Calculated properties

crystal & theory & remark & step attachment energy at the ascending step edge, relative to the terrace (negative if bound to the step) [eV] \\
\hline
single Ru adatom at an A step (with a square microfacet) of Re(0001) & RPBE & - & -1.022 \\
single Pd adatom at a triangular-microfacet step edge (B step) on the (111) face of Pt & r²SCAN+rVV10 & the slab's magnetism may be an artefact & -0.702 \\